First-principles data

| Compound | Space group | System | Theory | Remark | E_form [eV] |
|---|---|---|---|---|---|
| Ag3NbSe2Te2 | Cmm2 | neutral Ag_Nb center, 32-atom cell, μi = μi(pure element) | HSE06 | doubtful: it includes the strain energy of another functional's geometry | 5.38 |
| C2SiTa | P-4m2 | neutral V_Si center, 32-atom cell, μi = μi(pure element) | GGA-PBEsol | - | 5.54 |
| Hf3Mg3Zr | P63/m | neutral V_Zr center, 28-atom cell, μi = μi(pure element) | r²SCAN | - | 2.82 |
| Au2NpSi2 | I4/mmm | neutral V_Si center, 25-atom cell, μi = μi(pure element) | r²SCAN | doubtful: it includes the strain energy of another functional's geometry | 1.12 |
| Ir3Sc2Sn2 | R3m | neutral Sc_Sn center (7-fold site), 28-atom cell, μi = μi(pure element) | MS2 | doubtful: it includes the strain energy of another functional's geometry | -0.26 |
| MnSi2Zr6 | P31m | neutral V_Si center, 27-atom cell, μi = μi(pure element) | SevenNet-l3i5 (machine-learned potential) | - | 2.95 |
| InS6Ti3 | P-3m1 | neutral S_i center, 30-atom cell, μi = μi(pure element) | r²SCAN | doubtful: it includes the strain energy of another functional's geometry | -0.54 |
| In4Mg7Sn | P-3m1 | neutral Mg_In center (site 1 of 2), 48-atom cell, μi = μi(pure element) | GGA-PBEsol | - | 0.24 |
| Ba4CuMg2Rh | P-6m2 | neutral Rh_Mg center (next to 3 Cu), 32-atom cell, μi = μi(pure element) | MACE-MPA-0 (machine-learned potential) | - | -0.84 |
| Li2BaAs2 | I4/mmm | neutral Li vacancy, 45-atom cell, from the pure elements | HSE06 | doubtful: it includes the strain energy of another functional's geometry | 1.77 |
| ordered AlP0.25As0.25Sb0.5 | I-4 | neutral V_As center, 40-atom cell, μi = μi(pure element) | r2SCAN+D3(BJ) | - | 4.15 |
| AcBr2I | Cmcm | neutral Br interstitial, 24-atom cell, from the pure elements | HSE06+D3(BJ) | doubtful: it includes the strain energy of another functional's geometry | 1.53 |
| Mg3RhSc4 | P4/mmm | neutral V_Sc center (13-fold site), 32-atom cell, μi = μi(pure element) | LDA | doubtful: it includes the strain energy of another functional's geometry | 2.00 |
| AlN2Ti | I-42d | neutral Ti_Al center, 32-atom cell, μi = μi(pure element) | TPSS | doubtful: it includes the strain energy of another functional's geometry | -0.56 |
| In3Al3P4Sb2 | P1 | neutral In-on-Sb antisite (next to 1 Al and 3 In), 24-atom cell, from the pure elements | HSE06 | doubtful: it includes the strain energy of another functional's geometry | 1.93 |
| C4Hf4NZr | R3m | neutral Hf_Zr center, 40-atom cell, μi = μi(pure element) | PET-OMAD-S (machine-learned potential) | - | -0.10 |
| Ta3W2Mo3P8 | Pm | neutral P vacancy (site 8 of 8), 32-atom cell, from the pure elements | PET-MAD-S 1.6 (machine-learned potential) | - | 3.03 |
| PtTaTe5 | P21/m | neutral V_Ta center, 28-atom cell, μi = μi(pure element) | rVV10 | - | 2.65 |
| MgGa5 | R32 | neutral Mg vacancy, 24-atom cell, Ga-rich | HSE06 | doubtful: it includes the strain energy of another functional's geometry | 0.55 |
| Be3CdZn3S7 | R3m | neutral Li interstitial, 42-atom cell, from the pure elements | r²SCAN | - | 0.74 |
| Sr2LaRh | Cm | neutral La interstitial, 36-atom cell, from the pure elements | r2SCAN+SOC | doubtful: it includes the strain energy of another functional's geometry | 0.94 |
| BaBiO3 | R3 | neutral Bi vacancy (site 1 of 2), 30-atom cell, from the pure elements | PBEsol+D3(BJ) | doubtful: it includes the strain energy of another functional's geometry | 6.79 |
| Co7Ga | Fm-3m | neutral Co vacancy (next to 10 Co and 2 Ga), 32-atom cell, Ga-rich | GGA-PBEsol | - | 1.50 |
| Rh6VW | P-6m2 | neutral N_i center, 24-atom cell, μi = μi(pure element) | HSE06 | doubtful: it includes the strain energy of another functional's geometry | 1.29 |
| Hf3Pd4 | R-3 | neutral Hf_Pd center (12-fold site), 28-site supercell, μ_Hf at the Hf-rich limit | GGA-PBEsol | - | 1.09 |
| AgCu2Al | P4mm | neutral Cu vacancy (9-fold site), 32-atom cell, from the pure elements | GGA-PBEsol | - | 0.76 |
| B4GaP4Sb | I-4 | neutral H_i center, 30-atom cell, μi = μi(pure element) | r2SCAN+D4 | doubtful: it includes the strain energy of another functional's geometry | 1.96 |
| NbPd6Zn | P4/mmm | neutral Nb_Zn center, 32-atom cell, μi = μi(pure element) | MS1 | doubtful: it includes the strain energy of another functional's geometry | -0.46 |
| S2Se6Sn3Ta | P3m1 | neutral V_Ta center, 48-atom cell, μi = μi(pure element) | HSE06+D3(BJ) | doubtful: it includes the strain energy of another functional's geometry | 2.90 |
| AlLa14Y | P4/mmm | neutral Al_La center (site 1 of 5), 32-atom cell, μi = μi(pure element) | r2SCAN+rVV10 | doubtful: it includes the strain energy of another functional's geometry | -0.50 |
| CuFe2Ge2 | Pmma | neutral Fe_Ge center (6-fold site), 30-atom cell, μi = μi(pure element) | GGA-PBEsol | doubtful | 1.56 |
| CuGaO8Sn3 | Cm | neutral V_O center (site 4 of 6), 26-atom cell, μi = μi(pure element) | GGA-PBEsol | - | 3.81 |